MoTiSe4 (space group C2/m), on the lattice of HfTiSe4 / HSE06 hybrid DFT / magnetic moment per atom: 0.3 μB per atom
carbon diselenide (CSe2) (space group P6_3/mmc) / vdW-DF2 / average volume per atom: 20 Å3/atom
CoAg6Cu5 (space group Immm), on the lattice of CoPt6Cu5 / r2SCAN meta-GGA / magnetic moment per atom: 0.2 μB per atom
In (space group Fm-3m) / PET-OMAD-S (machine-learned potential) (remark: doubtful) / energy difference ΔE with respect to the I4/mmm phase: 0.040 meV/atom
MgAg2SiTeSe3 (space group Cc) / HSE06 hybrid DFT / theoretical VBM–CBM gap: 0.0 eV
Ag2CoGeSe4 (space group Pmn2_1) / r2SCAN meta-GGA (remark: not the ground state) / ΔHf: -0.3 eV atom⁻¹
HfTiS3Se (space group Cm), +1.8% shear strain between [001] and [010] / evGW@r²SCAN / theoretical VBM–CBM gap: 1.4 eV
orthorhombic tungsten trioxide (space group Pbcn) / HSE06 hybrid DFT / lattice parameter along the a axis: 7.503 Å / lattice constant b: 7.741 Å / c-axis length: 7.596 Å / ρ: 6.980 g/cm³ / mean nearest-neighbour (NN) spacing: 1.774 Å / shortest W–neighbor distance in the first coordination shell: 1.756 Å; vs measured: density 7160 kg/m³ (orthorhombic, 298 K)
Nb7C2N5 (space group Immm), -1% biaxial strain in the (010) plane / DFT (PBEsol) / density of states within about 0.4 eV of the Fermi energy: 0.434 states/eV per atom / E(ε) − E(0): 5.025 meV/atom / mean in-plane stress (negative in compression): -7.497 GPa
Rb2CaMgSb2 (space group P-4m2) / DFT (PBEsol) / lowest zone-center optical phonon frequency (negative if imaginary): 58.03 cm-1
CdMnSSe (space group Pmm2), spins ferromagnetic / DFT-LDA / maximum spin magnetic moment on a single atom: 4.142 μ_B
YCo2P2 (space group I4/mmm) / r2SCAN meta-GGA / average volume per atom: 14 Å3/atom
PbNa2GeO4 (space group I222) / HSE06 hybrid DFT / theoretical VBM–CBM gap: 3.9 eV
Pt4Co2PdNi (space group Amm2) / PET-OMat-S (machine-learned potential) / B0: 201 GPa
W2S2SeTe (space group P3m1), -3% biaxial strain in the (0001) plane, other dimensions held / GW (G0W0@LDA) / theoretical smallest direct gap: 1.732 eV
InGaAl5P7 (space group R3m), +2% biaxial strain in the (0001) plane / r²SCAN+rVV10 / average electron effective mass: 0.35 m0
Na2SnS2Te (space group Imm2) / r2SCAN meta-GGA / ΔHf: -0.9 eV atom⁻¹
C6H4BClF3PO2 (space group C2/c) / r²SCAN+D3(BJ) / theoretical VBM–CBM gap: 3.5 eV
SrCu2O2 (space group I41/amd), +1.5% biaxial strain in the (100) plane / rigid-ion Morse (force field) / average volume per atom: 14 Å3/atom
Cr4IrRhSi2 (space group P-4m2) / DFT (PBEsol) (remark: doubtful) / ΔHf: -0.3 eV atom⁻¹
ordered NiGe1.5Si0.5 (space group Aem2) / r2SCAN meta-GGA / density of states within about 0.4 eV of the Fermi energy: 0.339 states/eV per atom
Hf2NbSb (space group P4/mmm) / MS-B86bl / ΔHf: -0.4 eV atom⁻¹
YRu2Cu3 (space group P6/mmm) / PET-OMat-S (machine-learned potential) / ΔHf: 0.0 eV atom⁻¹
SiSn (space group P63mc) / DFT-LDA / ΔHf: 0.1 eV atom⁻¹